Calculated properties

With r²SCAN+rVV10, we obtain for the clean p(2×2)-reconstructed Ge(100) surface with asymmetric (buckled) dimers after uptake of 9.4 I atoms/nm² (lateral cell area of 1.28 nm²) (remark: a rebuilt layer, which a real surface needn't reach; this method missed its lab check on level shifts) a ΔV$_{vac}$ relative to the unmodified surface, referenced to the bulk-like potential in the slab interior of 1.00 eV. With HSE06//r²SCAN+rVV10, we obtain for initially bare hexagonal La$_{2}$O$_{3}$(0001) after adsorption of 1.7 HCl per nm² (lateral cell area of 1.20 nm²) a ΔV$_{vac}$ relative to the unmodified surface, referenced to the bulk-like potential in the slab interior of 0.37 eV.